crystal & method & log10 of the holes per cm³ & log10 of the compensating charge per cm³ & supersaturation [eV] \\
\hline
CuInSe2 containing 10^15 Na atoms/cm³, grown at 350 °C, anion richness 1 (0 = anion-poor, 1 = anion-rich) and copper share 0.75 & r2SCAN & 21.08 & 18.34 & -0.323 \\